Simulation summary

- antiperovskite Fe3RhN: DFT-PBEsol mean atomic volume 10.8 Å^3/atom
- Fe4SnGe7 (Amm2): DFT-PBE magnetic moment 0.39 Bohr magnetons per atom
- AuHO (Aem2), -2.4% biaxial strain parallel to (100): PBE+D3(BJ) length of lattice vector c 5.554 angstrom, density 9.631 g cm⁻³, average nearest-neighbor distance 1.364 angstrom, minimum first-shell coordination distance d_min of H 0.988 angstrom, longest H bond length in the first coordination shell 0.988 angstrom
- CsLiTa2O6 (R3m): DFT-PBEsol ΔH_f -2.58 eV atom⁻¹
- C16 Zr2Ni (I4/mcm), -1.5% biaxial strain parallel to (100): DFT-PBEsol D(E) averaged from about 0.2 eV below to about 0.2 eV above E_F 1.023 states/eV per atom, energy relative to the unstrained structure 3.564 meV/atom, direction-averaged in-plane stress σ_ip (positive for tension) -2.086 GPa
- Al4AsSb3 (I-42m), -2.4% biaxial strain parallel to (001): DFT-PBEsol wavenumber of the lowest-lying optical phonon at the Brillouin zone centre (negative if imaginary) 62.59 cm⁻¹
- NiCu (Amm2): DFT (LDA) (remark: doubtful) D(E) averaged from about 0.4 eV below to about 0.4 eV above E_F 0.938 states/eV per atom
- Sc4N3F3 (C2): DFT (LDA) CBM effective mass 1.88 mₑ